Relaxed structures from a DFT study of these cases:
- atomic F on the Rh(100) surface; 1.7 F atoms/nm²
- subsurface interstitial F under the Rh(100) surface; 1.7 F atoms/nm²
- inward diffusion of F at the Rh(100) surface; 1.7 F atoms/nm²
- outward diffusion of F at the Rh(100) surface; 1.7 F atoms/nm²
- the transition state for diffusion of F into the Rh(100) surface; 1.7 F atoms/nm²

They can include metastable forms, forms that only their symmetry keeps from distorting, and reference structures, such as a clean host or a free molecule. Many lattices were held, and may come from another functional. Learned potentials proposed many of the starting structures, and made any amorphous part.

A slab (1 F and 48 Rh atoms), relaxed in rev-vdW-DF2 with the first 16 atoms held:
49
Lattice="7.6136 0 0 0 7.6136 0 0 0 23" pbc="T T F"
Rh 1.903 0 5.5
Rh 5.71 0 5.5
Rh 0 1.903 5.5
Rh 3.807 1.903 5.5
Rh 1.903 3.807 5.5
Rh 5.71 3.807 5.5
Rh 0 5.71 5.5
Rh 3.807 5.71 5.5
Rh 0 0 7.403
Rh 3.807 0 7.403
Rh 1.903 1.903 7.403
Rh 5.71 1.903 7.403
Rh 0 3.807 7.403
Rh 3.807 3.807 7.403
Rh 1.903 5.71 7.403
Rh 5.71 5.71 7.403
Rh 0.003 1.903 9.295
Rh 3.807 1.903 9.292
Rh 1.901 3.808 9.295
Rh 5.71 3.807 9.292
Rh 0.001 5.711 9.296
Rh 3.807 5.713 9.295
Rh 1.902 7.613 9.296
Rh 5.711 7.611 9.295
Rh 3.81 0.005 11.213
Rh 7.611 0.003 11.215
Rh 1.909 1.906 11.213
Rh 5.709 1.905 11.219
Rh 3.808 3.806 11.219
Rh 7.609 3.804 11.213
Rh 1.907 5.708 11.215
Rh 5.707 5.706 11.213
Rh 1.905 0.001 13.104
Rh 5.704 0.013 13.122
Rh 3.805 1.901 13.122
Rh 7.599 1.91 13.124
Rh 1.917 3.8 13.122
Rh 5.712 3.809 13.122
Rh 3.813 5.695 13.124
Rh 7.613 5.709 13.103
Rh 1.888 1.892 14.937
Rh 0.015 3.82 14.938
Rh 1.89 5.723 14.936
Rh 5.723 5.725 14.938
Rh 0.013 7.601 14.936
Rh 3.795 7.598 14.937
Rh 5.753 1.864 14.999
Rh 3.767 3.849 14.999
F 4.748 2.845 16.574

A slab (1 F and 48 Rh atoms), relaxed in rev-vdW-DF2 with the first 16 atoms held:
49
Lattice="7.6136 0 0 0 7.6136 0 0 0 23" pbc="T T F"
Rh 1.903 0 5.5
Rh 5.71 0 5.5
Rh 0 1.903 5.5
Rh 3.807 1.903 5.5
Rh 1.903 3.807 5.5
Rh 5.71 3.807 5.5
Rh 0 5.71 5.5
Rh 3.807 5.71 5.5
Rh 0 0 7.403
Rh 3.807 0 7.403
Rh 1.903 1.903 7.403
Rh 5.71 1.903 7.403
Rh 0 3.807 7.403
Rh 3.807 3.807 7.403
Rh 1.903 5.71 7.403
Rh 5.71 5.71 7.403
Rh 5.721 0.041 9.276
Rh 3.796 1.863 9.276
Rh 7.604 1.913 9.319
Rh 1.863 3.796 9.276
Rh 5.709 3.808 9.323
Rh 0.041 5.721 9.276
Rh 3.808 5.709 9.323
Rh 1.913 7.604 9.319
Rh 3.639 3.639 11.067
Rh 5.879 5.879 11.067
Rh 0.039 0.039 11.266
Rh 1.864 1.865 11.266
Rh 5.705 1.911 11.289
Rh 7.607 3.813 11.289
Rh 1.91 5.705 11.289
Rh 3.812 7.607 11.289
F 4.756 4.761 12.299
Rh 1.869 0.035 13.196
Rh 0.035 1.869 13.196
Rh 3.825 1.922 13.188
Rh 1.923 3.825 13.188
Rh 7.595 5.693 13.188
Rh 5.692 7.595 13.188
Rh 5.89 3.627 13.547
Rh 3.627 5.891 13.553
Rh 1.92 1.921 15.045
Rh 7.597 7.598 15.045
Rh 3.783 3.782 15.085
Rh 5.736 5.735 15.085
Rh 3.772 0.137 15.18
Rh 5.746 1.769 15.178
Rh 0.135 3.772 15.178
Rh 1.766 5.746 15.18

A slab (1 F and 48 Rh atoms), relaxed in rev-vdW-DF2 with the first 16 atoms held:
49
Lattice="7.6136 0 0 0 7.6136 0 0 0 23" pbc="T T F"
Rh 1.903 0 5.5
Rh 5.71 0 5.5
Rh 0 1.903 5.5
Rh 3.807 1.903 5.5
Rh 1.903 3.807 5.5
Rh 5.71 3.807 5.5
Rh 0 5.71 5.5
Rh 3.807 5.71 5.5
Rh 0 0 7.403
Rh 3.807 0 7.403
Rh 1.903 1.903 7.403
Rh 5.71 1.903 7.403
Rh 0 3.807 7.403
Rh 3.807 3.807 7.403
Rh 1.903 5.71 7.403
Rh 5.71 5.71 7.403
Rh 5.711 0 9.294
Rh 3.809 1.898 9.292
Rh 7.61 1.903 9.294
Rh 1.905 3.806 9.315
Rh 5.702 3.807 9.308
Rh 3.81 5.716 9.292
Rh 7.609 5.71 9.294
Rh 1.903 7.612 9.306
Rh 3.815 0.001 11.216
Rh 7.598 0.001 11.202
Rh 1.888 1.87 11.196
Rh 5.713 1.901 11.223
Rh 3.849 3.805 11.174
Rh 7.592 3.807 11.216
Rh 1.888 5.745 11.195
Rh 5.712 5.714 11.222
F 2.178 3.828 12.751
Rh 5.74 0.003 13.107
Rh 3.826 1.857 13.148
Rh 7.609 1.929 13.139
Rh 5.676 3.807 13.107
Rh 7.603 5.689 13.136
Rh 1.885 7.612 13.062
Rh 3.831 5.761 13.151
Rh 1.089 3.815 14.593
Rh 7.564 -0.001 14.97
Rh 5.722 1.967 14.97
Rh 3.721 3.807 15.002
Rh 5.72 5.65 14.971
Rh 4.064 0.005 15.057
Rh 2.017 1.558 15.109
Rh 2.021 6.068 15.121
Rh 6.853 3.809 16.081

A slab (1 F and 48 Rh atoms), relaxed in rev-vdW-DF2 with the first 16 atoms held:
49
Lattice="7.6136 0 0 0 7.6136 0 0 0 23" pbc="T T F"
Rh 1.903 0 5.5
Rh 5.71 0 5.5
Rh 0 1.903 5.5
Rh 3.807 1.903 5.5
Rh 1.903 3.807 5.5
Rh 5.71 3.807 5.5
Rh 0 5.71 5.5
Rh 3.807 5.71 5.5
Rh 0 0 7.403
Rh 3.807 0 7.403
Rh 1.903 1.903 7.403
Rh 5.71 1.903 7.403
Rh 0 3.807 7.403
Rh 3.807 3.807 7.403
Rh 1.903 5.71 7.403
Rh 5.71 5.71 7.403
Rh 1.862 0.011 9.275
Rh 3.797 1.944 9.275
Rh 7.603 1.893 9.32
Rh 1.912 3.815 9.321
Rh 5.721 3.766 9.276
Rh 0.041 5.701 9.275
Rh 3.806 5.71 9.323
Rh 5.709 7.612 9.324
Rh 3.636 0.167 11.066
Rh 5.877 5.539 11.067
Rh 1.863 1.942 11.268
Rh 5.703 1.894 11.29
Rh 0.038 3.767 11.267
Rh 3.81 3.812 11.289
Rh 1.908 5.713 11.289
Rh 7.604 7.606 11.29
F 4.735 6.639 12.298
Rh 0.032 1.936 13.196
Rh 3.82 1.885 13.186
Rh 1.868 3.771 13.198
Rh 5.686 3.827 13.189
Rh 7.596 5.723 13.185
Rh 1.924 7.589 13.189
Rh 5.885 0.173 13.523
Rh 3.622 5.526 13.577
Rh 1.916 1.883 15.044
Rh 7.592 3.82 15.044
Rh 3.786 0.029 15.086
Rh 5.739 5.689 15.087
Rh 0.122 0.034 15.166
Rh 5.746 2.023 15.166
Rh 3.773 3.656 15.192
Rh 1.754 5.674 15.192

A slab (1 F and 48 Rh atoms), relaxed in rev-vdW-DF2 with the first 16 atoms held:
49
Lattice="7.6136 0 0 0 7.6136 0 0 0 23" pbc="T T F"
Rh 1.903 0 5.5
Rh 5.71 0 5.5
Rh 0 1.903 5.5
Rh 3.807 1.903 5.5
Rh 1.903 3.807 5.5
Rh 5.71 3.807 5.5
Rh 0 5.71 5.5
Rh 3.807 5.71 5.5
Rh 0 0 7.403
Rh 3.807 0 7.403
Rh 1.903 1.903 7.403
Rh 5.71 1.903 7.403
Rh 0 3.807 7.403
Rh 3.807 3.807 7.403
Rh 1.903 5.71 7.403
Rh 5.71 5.71 7.403
Rh 1.9 0 9.295
Rh 5.714 0.006 9.291
Rh 0.002 1.904 9.295
Rh 3.808 1.905 9.305
Rh 1.899 3.807 9.295
Rh 5.714 3.802 9.292
Rh 3.809 5.71 9.315
Rh 7.606 5.711 9.308
Rh 0.003 0.004 11.223
Rh 3.791 0.035 11.195
Rh 1.889 1.903 11.202
Rh 5.719 1.904 11.214
Rh 0.004 3.804 11.224
Rh 3.792 3.773 11.198
Rh 1.882 5.71 11.216
Rh 5.752 5.711 11.174
F 4.079 5.708 12.752
Rh 5.731 0.044 13.144
Rh 0.025 1.903 13.112
Rh 3.795 1.901 13.063
Rh 1.893 3.824 13.142
Rh 5.73 3.763 13.145
Rh 7.581 5.711 13.109
Rh 1.894 7.593 13.138
Rh 2.982 5.711 14.588
Rh 1.854 1.898 14.973
Rh 5.948 1.906 15.047
Rh 0.004 3.863 14.97
Rh 5.62 5.709 14.999
Rh 0.007 7.556 14.969
Rh 3.915 0.344 15.115
Rh 3.91 3.464 15.115
Rh 1.134 5.708 16.082
